| compound | symmetry | case | functional | result |
|---|---|---|---|---|
| orthorhombic Hf$_5$Si | Cmmm | pressure: 5 GPa | r2SCAN meta-GGA | DOS near E$_F$ (about ±0.2 eV) 0.802 states/eV per atom |
| tetragonal K$_4$Mg$_4$As$_2$BiSb | I4mm | - | r2SCAN meta-GGA | ΔH$_f$ -0.75 eV atom⁻¹ |
| rhombohedral Sn$_3$Zn$_2$Te$_5$ | R-3m | pressure: 2 GPa | r2SCAN meta-GGA | ΔV/V$_0$ -3.686 % |
| orthorhombic PbSnHgSe$_3$ | Imm2 | - | DFT (PBEsol) | DOS near E$_F$ (about ±0.2 eV) 0.238 states/eV per atom |